DFT results

In(OH)₂(H₂O)-AsH₂ + H₂O₂ intermediate of aqueous In-As bond oxidation (cluster model of InAs), 2 further explicit waters, etchant at 1 mol/L, multistep oxidation; at this point: with the bond whole and a new group other than water on the metal | B3LYP-D4/C-PCM | In-As distance (bond to the leaving group): 2.591 Å